{"formula": "non-crystalline In–Ga–Zn oxide with [In]:[Ga]:[Zn] = 2:1:1", "case": "O atom (bonded to 3 In and 1 Ga; 2.50 Å from the defect) at interstitial H (charge +1; as a hydroxyl; nearest metals In at 2.6 Å, In at 2.8 Å, Ga at 2.8 Å, In at 2.9 Å and Ga at 3.1 Å)", "xc": "LAK on r²SCAN geometries", "remark": "such values missed their lab check; a learned potential made the glass", "¹⁷O quadrupolar coupling constant C_Q [MHz]": 2.38}
{"formula": "CoSi", "sg": "No. 198", "case": "unsupported 1.75-nm-thick nanosheet with (100) faces, made, 32 atomic layers, both faces Co/Si-terminated and cut 1.32 Å above the next Co/Si layer", "xc": "r2SCAN", "remark": "magnetic here, unlike the bulk, perhaps spuriously; functionals differ widely on its moments", "max. site magnetic moment [μ_B]": 1.28, "algebraically smallest magnetic moment on any atom (largest moment defined as positive) [μ_B]": -0.10, "signed sum of atomic magnetic moments in the 32-atom cell [μ_B]": 5.36}
{"formula": "monoclinic (P21/c) ZrO2 with Cd on 3.12% of the cation sites and compensating vacancies on 1.56% of the O sites", "case": "stress-free, one quasi-random Zr31CdO63 cell", "xc": "r2SCAN", "tr(ε^S)/3 (static, relative)": 19.9, "lowest principal static κ at fixed strain": 16.6, "intermediate principal value of the clamped static dielectric tensor": 21.0, "largest principal static relative permittivity ε^S": 22.2}
{"formula": "I⁻ + O channel in DEA to gaseous IO", "xc": "B2GP-PLYP-D3(BJ)//ωB97X-D3(BJ)", "remark": "not checked against measurements", "thermochemical threshold Eth(0 K) [eV]": -0.88}
{"formula": "single Nb adatom on a free-standing pristine 1H-MoTe2 monolayer", "case": "where it lands", "xc": "r²SCAN+rVV10", "remark": "this method missed its lab check", "vertical distance from the sheet midplane [angstrom]": 3.26}
{"formula": "gaseous SnH(OMe)3", "case": "name: hydridotrimethoxotin", "xc": "ωB97M-V//ωB97X-D3(BJ)", "change in cation energy upon geometry optimization from the neutral structure [eV]": -0.76}
{"formula": "AlNi", "sg": "No. 221", "case": "free-standing [100] NW (diameter 1.71 nm), 56 atoms per repeat, as Al28Ni28, 300 K, current along the wire", "xc": "PBEsol on rescaled r²SCAN geometries", "remark": "not checked against measurements", "G_ball [G₀]": 24.0, "ballistic conductance per unit area [×10¹⁵ S/m²]": 0.809, "ratio of ballistic conductance per cross-sectional area to that of the bulk": 0.813, "conductivity ratio σ/σ_bulk assuming equal, constant relaxation times": 0.448}
{"formula": "AlCpCl adsorbed on Al-terminated Al3Ti(110)", "xc": "optB88-vdW//rev-vdW-DF2", "remark": "the same calculation in rev-vdW-DF2 missed its lab check", "formation energy relative to Al(s), CH4(g), HCl(g) and H2(g) [eV]": 2.94}
{"formula": "NH2/NH-terminated β-Si3N4(0001) with 6.0 NH2 nm⁻² and 6.0 NH nm⁻²", "case": "C atom (in C4H10Al; bonded to 2 H, C and Al; one of 2 alike) of the adsorbed product of the step N-H* + AlEt3 → N-AlEt2* + C2H6, coverage 0.67 per nm²", "xc": "r²SCAN+rVV10", "remark": "the product may have lower forms", "shortest C–H bond [angstrom]": 1.09, "length of the longest carbon–hydrogen bond [angstrom]": 1.10, "C-C bond distance [angstrom]": 1.53, "d(C–Al) [angstrom]": 2.00, "height h above the top non-H atom of the adsorbate-free slab [angstrom]": 1.3}
{"formula": "amorphous InGaZnO4 with a surface OH concentration of 6.9 per nm²", "case": "reaction O-SiH2I* + H2O → O-SiH2(OH)* + HI (co-reactant's ligand exchange; following O-H* + SiH2I2 → O-SiH2I* + HI; the grafted Si is bonded to one O of the surface), 1.16 nm² cell", "xc": "r²SCAN+rVV10", "remark": "one patch of a glass that a learned potential made", "length of the newly formed Si-O bond in the product [angstrom]": 1.67, "length of the newly formed H-O bond in the product [angstrom]": 0.97}
{"formula": "gaseous GeCl4(NHMe2)⁺", "case": "doublet, in loosely held pieces, cation of: tetrachloro(dimethylamine)germanium", "xc": "ωB97X-D3(BJ)", "net atomic charge of germanium in the Hirshfeld scheme [e]": 0.43, "algebraically smallest Hirshfeld charge of an individual chlorine atom [e]": -0.10, "most positive chlorine Hirshfeld atomic charge [e]": -0.04, "Ge Hirshfeld spin population": 0.00, "minimum Hirshfeld spin population on any Cl atom": 0.00, "highest Cl Hirshfeld spin population": 0.01}
{"formula": "N at the Σ9 symmetric tilt grain boundary with [1-10] tilt axis and (221) habit plane in fcc Rh", "case": "one solute atom per 0.87 nm²", "xc": "RPBE", "remark": "only its sign in r2SCAN was checked against measurements", "Rice-Wang change in work of separation per solute atom, solute at its most stable site on either fracture surface (negative if embrittling) [eV]": -1.14}
{"formula": "pristine TiN(100)", "case": "reaction [C4H9S]* + WF6 → F* + [C4H9S]WF5 at a full inhibitor layer of butanethiol (bound by BuSH → C4H9S* + ½ H2; 5.6 per nm²), less one molecule per cell,, 1.78 nm² cell, gas at 10 Pa", "xc": "transition-state theory on r²SCAN+rVV10", "remark": "not checked against measurements; an unconfirmed saddle; the reference layer relaxed to a lower form; with estimated vibrations", "activation energy for reaction out of the adsorbed state from the Arrhenius equation at 400 °C [eV]": 0.19, "log10 of the prefactor of the reaction from the adsorbed state in s⁻¹ at 400 °C": 10.9, "lg(k/s⁻¹) for the reaction starting from the adsorbed state, 400 °C": 9.5, "lg of the reactive collision probability at the surface at 400 °C": -2.5}
{"formula": "one Ar atom on free-standing monolayer h-BN with a triangular nine-atom hole (six B and three N) whose 9 rim atoms each carry one H", "case": "at the transition state for passing through", "xc": "r²SCAN+rVV10", "distance d from the membrane midplane [angstrom]": 0.01, "off-center distance from the middle of the defect, parallel to the surface [angstrom]": 0.42, "AIM atomic charge q(Ar) [e]": 0.00, "shortest distance between the guest Ar and the H atoms of the sheet [angstrom]": 2.37, "pore expansion ⟨Δr∥⟩ (mean in-plane displacement of the nearest atoms, positive away from the guest) [angstrom]": 0.08, "maximum atomic displacement in the sheet [angstrom]": 0.34}
{"formula": "bare Ru(0001)", "case": "Si atom (bonded to O and 3 C) of intact adsorbed SiMe3(OMe), coverage 0.99 per nm²", "xc": "r²SCAN on r²SCAN+rVV10 geometries", "ground-state q_Bader(Si) [e]": 2.89}
{"formula": "gas-phase oxidative addition CuCp + NH3 → CuH(NH2)Cp", "xc": "ωB97X-D3(BJ)", "remark": "a species has a lower, rearranged form; a species is a high-lying triplet, not what would really form", "Hirshfeld charge on Cu in the product [e]": 0.46}